Simulation summary

r²SCAN run on ZrSn2Se6, nanosheet finished: electron affinity = 5.61 eV
MEAM (force field) run on L10 iron palladium(110) surface, 9.6 Å thick film finished: surface energy = 2.06 J/m2
PBEsol run on NbMoAl10 in R-3 finished: density of states within about 0.4 eV of the Fermi level = 0.226 states/eV per atom
PBE run on ordered Ta0.5Nb0.5C(11-20) surface in R-3m, 4.7 Å thick film finished: mean distance to the nearest neighbour = 2.177 Å, distance between the film's outermost nuclei = 3.184 Å, shortest distance between two atoms = 2.124 Å